Calculated properties

[RPBE-D3//r2SCAN+rVV10] SiH2(NEt2)2 adsorbed on bare anatase TiO2(101), coverage 0.52 × 10¹⁴ cm⁻², molecular state (remark: not checked against measurements; partly dissociated, with a bond stretched by over 18%; at best metastable, as a reacted form is lower in r2SCAN+rVV10): adsorption energy, defined as E(adsorbate/surface) − E(surface) − E(free adsorbate) = -1.12 eV
[r2SCAN-D4/SMD//B3LYP-D4] the aqueous cleavage of the Si-Si bond of Si(SiH3)F2-SiH3 (a cluster model of silicon) by two HF, 3 further explicit waters, etchant at 1 mol/L, its parts already together, associative path (remark: this method missed its lab check): effective activation Gibbs energy at 25 °C (maximum rise above the lowest preceding minimum, reactants included) = 83.2 kJ mol⁻¹, log10 of the Eyring rate constant per bond (s⁻¹) at 25 °C and 1 M preassociated etchant = -1.8
[ωB97X-D3(BJ)] gaseous GeH3(OSiMe3)⁻, doublet, anion of: (trimethylsiloxy)germane (remark: the ion is at best metastable): shortest center-to-ligand Ge-H distance = 1.564 angstrom, maximum Ge–H distance (central atom to ligand) = 1.665 angstrom, Ge–O distance = 2.052 angstrom, smallest H–Ge–H bond angle = 98 °, maximum H–Ge–H valence angle = 105 °, H-Ge-O bond angle (min.) = 92 °
[ωB97M-V//ωB97X-D3(BJ)] electron-impact fragmentation of MoCl(CO)₂ gas into the anion MoCl(CO)⁻ and the cation CO⁺ (remark: not checked against measurements; a ground state's spin is unsure): minimum energy thermochemically required for the reaction at 0 K = 14.08 eV
[LDA on r2SCAN+rVV10 geometries] Y in place of Hf at the 180° domain wall on (100) in polar orthorhombic (Pca21) HfO2, with the tetragonal pattern reversed and the polar layers in register, charge -1, defect at (0, 0, 0) of the non-polar parent's cell, one defect per 51 Å² of wall, wall moving with oxygen crossing the cation plane (remark: not checked against measurements): domain-wall propagation barrier in the absence of the defect, at equal wall area = 0.124 eV
[r2SCAN+rVV10] S on Ti's site in free-standing monolayer TiS3 (remark: the carrier is lower when delocalised; such values missed their lab check): charge-state transition level (0/+1) referenced to the VBM = -0.31 eV, donor ionization energy (0/+1) = 0.83 eV, ε(+1/0) − E_vac = -5.90 eV, acceptor ionization energy (-1/0) = 1.27 eV, charge-state transition level (-1/0) under the CBM = -0.75 eV, ε(0/-1) − E_vac = -4.32 eV
[detailed balance with unit sticking on r2SCAN+rVV10//rev-vdW-DF2] Al(Me-amd)I2 adsorbed on Al/Ni-terminated NiAl(110), Me-amd: N,N'-dimethylacetamidinate (remark: the same calculation in rev-vdW-DF2 missed its lab check on binding energies; some starts fell apart, so it may be short-lived): log10 of the thermal desorption rate constant k_des in s⁻¹ at 200 °C = 1.2, log10 of the thermal desorption rate constant k_des in s⁻¹ at 300 °C = 4.6, log10 of the thermal desorption rate constant k_des in s⁻¹ at 400 °C = 6.9
[LAK on r2SCAN geometries] a-InGaZnO (In:Ga:Zn = 1:4:1), O atom (neighbours Ga at 1.85 Å (which has 4 O), Ga at 1.87 Å (5 O), Ga at 2.20 Å (5 O); 2.36 Å from the defect) at interstitial H (charge 0; as H on metal; nearest metals Zn at 2.0 Å, Ga at 2.1 Å, Ga at 2.6 Å, Ga at 2.9 Å and Ga at 3.2 Å) (remark: a learned potential made the glass; this form is never the stable one in HSE06): atomic s spin population ρ_s in the PAW sphere = 0.003 electrons, p spin population ρ_p inside the atom's PAW sphere = 0.055 electrons